When an O atom (bonded to 2 In and 1 Zn at 1.91 to 2.10 Å) in amorphous InGaZnO4 of low density (4.75 g/cm³) (defect-free, quenched sample 8) is calculated with r²SCAN with semicore states (remark: such values missed their lab check; a learned potential made the glass), the quadrupole coupling C_Q of ¹⁷O is 3.73 MHz.